Task: estimate the r2SCANh result for Ti10SiO22 in C2, No. 5.
Answer: computed band gap Eg 3.5 eV

Task: estimate the HSE06 result for Na2Li2Ca8BiSb3O4 in Pmmm, No. 47.
Answer: computed band gap Eg 1.1 eV

Q: What does HSE06 give for GeH in P-3m1?
A: The computed band gap Eg is 1.8 eV.

Task: estimate the HSE06 result for Mg4Zn5V6O24 in I-4, No. 82.
Answer: computed band gap Eg 4.7 eV

Q: What does HSE06 give for SnGeTe2 in P2/m, No. 10?
A: The computed band gap Eg is 0.3 eV.

Q: What does HSEsol give for Cd2ZnSe2S in Cmc2_1, No. 36?
A: The computed band gap Eg is 1.9 eV.

Task: estimate the r²SCAN result for HfTa8MoGa2 in Cccm, No. 66.
Answer: computed band gap Eg 0.0 eV

Q: What does HSE06 give for KCaCrO4F in Pna2_1, No. 33?
A: The computed band gap Eg is 4.5 eV.

Task: estimate the HSE06 result for Ho6ReO12 in R-3, No. 148 (remark: 4f levels left out).
Answer: computed band gap Eg 1.6 eV

Q: What does r²SCAN give for YCrS3 in Pnma?
A: The computed band gap Eg is 0.7 eV.

Task: estimate the HSE06 result for Zn2(BF4)As in I-42d, No. 122.
Answer: computed band gap Eg 3.8 eV

Q: What does r²SCAN give for CoNiBe2 in I4/mmm, No. 139?
A: The computed band gap Eg is 0.0 eV.

Task: estimate the r²SCAN result for Zr3N12Te4 in P4/nbm, No. 125 (nonmagnetic calculation).
Answer: computed band gap Eg 1.2 eV

Q: What does HSE06 give for RuInGa2 in Pmn2_1, No. 31?
A: The computed band gap Eg is 0.7 eV.

Q: What does HSE06 give for CaEuB12O8N8 in C2, No. 5?
A: The computed band gap Eg is 2.5 eV.

Q: What does HSE06 give for YPSe4 in P-1, No. 2?
A: The computed band gap Eg is 2.0 eV.

Q: What does HSE06 give for AuGaTe2 in Ibam?
A: The computed band gap Eg is 1.2 eV.

Q: What does G0W0 with spin-orbit coupling give for RbTlNb2Mo2O12 in R3m, No. 160?
A: The computed band gap Eg is 2.8 eV.

Task: estimate the r2SCAN+rVV10 result for LuNbO3 in Pnma, No. 62.
Answer: computed band gap Eg 0.3 eV

In experiments on MgSiN2 (Pna21), the band gap is 5.6 eV (X-ray emission and absorption).
Q: What does HSE06 give for MgSiN2 in Pmc2_1, No. 26?
A: The computed band gap Eg is 4.8 eV.

Task: estimate the HSE06 result for Pr2O2S in P63/mmc (remark: 4f levels left out).
Answer: computed band gap Eg 3.7 eV

Task: estimate the r²SCAN result for BaMo3S6 in Amm2, No. 38.
Answer: computed band gap Eg 0.2 eV

Task: estimate the HSE06 result for ZnGa4P4S in Imm2, No. 44.
Answer: computed band gap Eg 2.5 eV

Task: estimate the rev-vdW-DF2 result for Sn(NH3)ICl in P-1, No. 2.
Answer: computed band gap Eg 1.9 eV